Within transition-state theory on optB88-vdW//r²SCAN+rVV10 (no better than guessing on published processes), the initial uptake of HfI4 after the inhibitor trimethoxy(propyl)silane (100 Pa; a full layer wherever it stays) on W(110) (bare) against a-Si₃N₄ terminated by NH₂ at 4.3 per nm² and NH at 4.3 per nm² (precursor at 10 Pa) (remark: r2SCAN+rVV10 missed its lab check on sticking probabilities; first steps on ideal surfaces, not a film's selectivity; one patch of a glass that a learned potential made; the limits are for a further step that takes 1 s or no time; the slab has a lower form; this approach missed its lab check on selectivity) is found to have a lower bound on the orders of magnitude by which uptake is faster on W(110) than on Si₃N₄ at 150 °C of -5.5 and an orders of magnitude by which uptake on W(110) is faster than on Si₃N₄ at 150 °C, upper limit of -2.7.